Calculated properties

A random atom in amorphous InGaZnO4 (cooled at 3 K/ps) (defect-free) was studied in LAK ΔSCF on r2SCAN geometries (remark: not checked against measurements; a learned potential made the glass), where its average Ga 2p binding energy shift of 14 sites with respect to the Ga average in the defect-free film equals -0.10 eV, its Ga 2p core-level shift (CLS) from the mean Ga 2p BE of the defect-free film, minimum across 14 sites equals -0.54 eV, its Ga 2p core-level binding energy shift relative to the Ga average in the defect-free film (maximum over 14 sites) equals 0.41 eV, its dispersion (1 s.d.) of gallium 2p core-level shifts among 14 sites equals 0.26 eV, its average Ga 2p binding energy shift of the 11 Ga atoms coordinated by 4 O, with respect to the Ga average in the defect-free film equals -0.15 eV and its average Ga 2p binding energy shift of the 3 Ga atoms coordinated by 5 O, with respect to the Ga average in the defect-free film equals 0.11 eV.